formula & case & functional & remark & C_Q(¹⁷O) [MHz] \\
\hline
glassy InGaZnO$_4$ & O atom (bonded to 3 In; 3.77 Å from the defect) at interstitial H (charge -1; as a hydroxyl; nearest metals Ga at 2.3 Å, In at 2.8 Å, In at 2.9 Å, In at 3.2 Å and In at 3.3 Å) & HSE06 on r²SCAN geometries & such values missed their lab check; a learned potential made the glass; it may ionize in a larger cell; metals trap two of the electrons, and in HSE06 such forms are almost never as stable as charge +1 & 5.22 \\